Simulation summary

crystal	symmetry	case	functional	result
La8PTi	C2	-	r²SCAN	largest atomic moment 1.79 μB; magnetisation 0.00 T; size of the spin polarisation at Fermi level 0.0 %
HfN5TaZn3	P2_1	start: r²SCAN	GW (G0W0@r²SCAN)	calculated band gap 3.6 eV
B2CO	I-4m2	-	r²SCAN	energy of formation -0.9 eV per atom
NaScSe2	R-3m	-	PBE	net moment 0.0 μB per atom
O8Th3U	R-3m	-	r²SCAN	largest atomic moment 1.72 μB; magnetisation 0.13 T; lead of parallel spins over the best other order 2 meV per magnetic atom
Br4PbTl2	Pbam	-	r²SCAN+rVV10	energy of formation -1.0 eV per atom
As2W	C2/m	-	r²SCAN	volume 17 Å³ per atom
In2NbSn3Th3	Cmcm	-	r²SCAN	volume 27 Å³ per atom